{"compound": "α-Al2O3", "system": "silicon–hydrogen defect pair (Si_Al–H_i), N↑ − N↓ equivalent to 1 μB at q = +1 and 0 μB at q = 0, higher-lying local minimum at q = 0", "method": "r²SCAN", "remark": "one charge is never the lowest (negative U); from an extrapolated curve; such barriers missed their lab check, and real ones can be far lower", "classical capture barrier from the configuration-coordinate curves (hole capture at charge 0) [eV]": 0.29}
{"compound": "beta-Ga2O3", "space_group": "C2/m", "system": "nitrogen–hydrogen defect pair (N_O–H_i), O site with Ga coordination number 3 and average bond distance 1.87 Å, supercell moment 1 μB for charge +1, 0 μB for charge 0, metastable atomic arrangement for charge +1", "method": "HISS", "remark": "one charge is never the lowest (negative U); the host also self-traps holes; from an extrapolated curve; such barriers missed their lab check, and real ones can be far lower", "classical capture barrier from the configuration-coordinate curves (hole capture at charge 0) [eV]": 0.06, "Marcus capture barrier (hole capture at charge 0) [eV]": 0.09}
{"compound": "m-O2Zr", "system": "carbon in an interstitial position (C_i), N↑ − N↓ equivalent to 0 μB at q = 0 and 1 μB at q = -1, higher-lying local minimum at q = 0", "method": "r²SCAN", "remark": "one charge is never the lowest (negative U); such barriers missed their lab check, and real ones can be far lower", "classical capture barrier from the configuration-coordinate curves (electron capture at charge 0) [eV]": 0.00, "Marcus capture barrier (electron capture at charge 0) [eV]": 0.00}
{"compound": "zinc-blende GaP", "space_group": "F-43m", "system": "Sb on Ga's site, net spin 1 μB at charge +1 and 0 μB at charge 0", "method": "HISS", "remark": "such barriers missed their lab check, and real ones can be far lower", "classical capture barrier from the configuration-coordinate curves (hole capture at charge 0) [eV]": 2.26, "Marcus capture barrier (hole capture at charge 0) [eV]": 1.72}
{"compound": "beta-N4Si3", "system": "aluminum–silicon defect pair (Al_Si–Si_N), N site with Si coordination number 3 and average bond distance 1.73 Å, supercell moment 0 μB for charge 0, 1 μB for charge -1, metastable atomic arrangement for charge -1", "method": "r²SCAN", "remark": "one charge is never the lowest (negative U); the pair isn't bound at some charges; the carrier changes its orbital on the way; from an extrapolated curve; such barriers missed their lab check, and real ones can be far lower", "classical capture barrier from the configuration-coordinate curves (electron capture at charge 0) [eV]": 0.00}
{"compound": "3C-SiC", "space_group": "F-43m", "system": "Pt on Si's site, net spin 1 μB at charge +1 and 2 μB at charge 0", "method": "r²SCAN", "remark": "the spin is unsure; the carrier changes its orbital on the way; from an extrapolated curve; such barriers missed their lab check, and real ones can be far lower", "classical capture barrier from the configuration-coordinate curves (electron capture at charge +1) [eV]": 0.25, "classical capture barrier from the configuration-coordinate curves (hole capture at charge 0) [eV]": 0.49}
{"compound": "bixbyite In2O3", "space_group": "Ia-3", "system": "nitrogen in an interstitial position (N_i), total spin moment of 2 μB in the +1 charge state and 1 μB in the 0 charge state", "method": "HSE06", "remark": "such barriers missed their lab check, and real ones can be far lower", "classical capture barrier from the configuration-coordinate curves (electron capture at charge +1) [eV]": 0.14}
{"compound": "monoclinic HfO2", "space_group": "P21/c", "system": "interstitial W, net spin 1 μB at charge +5 and 0 μB at charge +4", "method": "HISS", "remark": "the spin is unsure; an unsure charge correction; the host also self-traps holes; such barriers missed their lab check, and real ones can be far lower", "classical capture barrier from the configuration-coordinate curves (hole capture at charge +4) [eV]": 0.63, "Marcus capture barrier (hole capture at charge +4) [eV]": 0.58}
{"compound": "sinoite (N2OSi2)", "system": "chromium-on-silicon substitution (Cr_Si), total spin moment of 2 μB in the 0 charge state and 3 μB in the -1 charge state", "method": "HSE06", "remark": "from an extrapolated curve; such barriers missed their lab check, and real ones can be far lower", "classical capture barrier from the configuration-coordinate curves (electron capture at charge 0) [eV]": 1.07}
{"compound": "wurtzite OZn", "space_group": "P6_3mc", "system": "vanadium-on-zinc substitution, total spin moment of 1 μB in the +2 charge state and 2 μB in the +1 charge state", "method": "HSE06", "remark": "such barriers missed their lab check, and real ones can be far lower", "classical capture barrier from the configuration-coordinate curves (electron capture at charge +2) [eV]": 0.00, "Marcus capture barrier (electron capture at charge +2) [eV]": 0.00, "classical capture barrier from the configuration-coordinate curves (hole capture at charge +1) [eV]": 0.02, "Marcus capture barrier (hole capture at charge +1) [eV]": 0.02}
{"compound": "wurtzite GaN", "space_group": "P6_3mc", "system": "cadmium–zinc defect pair (Cd_Ga–Zn_Ga), N↑ − N↓ equivalent to 1 μB at q = -1 and 0 μB at q = -2, higher-lying local minimum at q = -2", "method": "HISS", "remark": "the pair isn't bound at some charges; from an extrapolated curve; such barriers missed their lab check, and real ones can be far lower", "classical capture barrier from the configuration-coordinate curves (hole capture at charge -2) [eV]": 0.91}
{"compound": "wurtzite AlN", "system": "strontium-on-aluminum substitution (Sr_Al), total spin moment of 2 μB in the +1 charge state and 1 μB in the 0 charge state", "method": "HISS", "remark": "from an extrapolated curve; such barriers missed their lab check, and real ones can be far lower", "classical capture barrier from the configuration-coordinate curves (hole capture at charge 0) [eV]": 0.02}